Computed values

DFT-PBEsol gives the band of the umbrella of CH3 bonded to Si (3 modes per cell) at the reacting site after the step SiMe3(NMe2) → SiMe3* + NMe2* on clean Si(100)-p(2×2) with buckled dimers (1.2 nm² supercell) (remark: the product may have lower forms) an intensity-weighted band centre (harmonic) of 1190 1/cm.
r2SCAN+rVV10 gives the band of the antisymmetric Mo-Cl stretch of Cl bonded to Mo (mixed with the skeletal bend at Mo bonded to four Cl and two O; skeletal bend at Si bonded to four O; 2 modes per cell) at the reacting site before the step O-H* + O-MoCl4* → (O)2MoCl3* + HCl (earlier: MoCl5 binds at O-H and loses Cl as HCl) on amorphous SiO2 surface model (OH coverage = 4.1 nm⁻²) (1.5 nm² supercell) (remark: such values missed their lab check in r2SCAN+rVV10; one small patch, and a learned potential made the glass; less sure, as it couples to atoms that were held) an intensity-weighted band centre (harmonic) of 338 1/cm and a harmonic wavenumber after deuteration (H → D) of 337 1/cm.